Computed values

When CaPd2Sn (space group R-3m, rhombohedral) (uniaxial strain ∥ [1-100]: +3%) is calculated with DFT (PBEsol), the frequency of the lowest Γ-point optical mode (negative values denote imaginary frequencies) is 72.50 1/cm.

We ran DFT (PBEsol) on MoAlC (space group P4/nmm, tetragonal) and found that its frequency of the lowest Γ-point optical mode (negative values denote imaginary frequencies) is 56.75 1/cm.

When Ca5Se4Te (space group I4/m) (-2% biaxial strain in the (001) plane) is calculated with DFT (r2SCAN), the frequency of the lowest Γ-point optical mode (negative values denote imaginary frequencies) is 77.02 1/cm, the ε_∞ (isotropic average) is 5.344, the long-wavelength refractive index n_∞ averaged over polarisation directions is 2.312 and the birefringence (n_e − n_o) is -0.015.

When MgCdZnO3 (space group P-3m1) (-1% uniaxial strain along [0001]) is calculated with DFT (PBEsol), the frequency of the lowest Γ-point optical mode (negative values denote imaginary frequencies) is 59.14 1/cm.

We ran hybrid DFT (HSE06) on MgZrIrTl (space group F-43m, cubic) and found that its frequency of the lowest Γ-point optical mode (negative values denote imaginary frequencies) is 119.2 1/cm.

When alpha-KHF2 is calculated with DFT (PBEsol), the frequency of the lowest Γ-point optical mode (negative values denote imaginary frequencies) is 102.8 1/cm, the ε_∞ (isotropic average) is 1.940, the long-wavelength refractive index n_∞ averaged over polarisation directions is 1.393 and the birefringence (n_e − n_o) is -0.023. In the lab, KHF2 (I4/mcm) shows a refractive index of 1.352 (at 589 nm, middle principal value).

We ran MACE-MPA-0 (machine-learned potential) on CdSnGeO5 (space group C2/c) and found that its frequency of the lowest Γ-point optical mode (negative values denote imaginary frequencies) is 26.84 1/cm.

When Cs2SrCaBr6 (space group Fm-3m, cubic) is calculated with DFT (PBEsol), the frequency of the lowest Γ-point optical mode (negative values denote imaginary frequencies) is -30.53 1/cm, the ε_∞ (isotropic average) is 3.014, the long-wavelength refractive index n_∞ averaged over polarisation directions is 1.736 and the birefringence (n_e − n_o) is 0.000.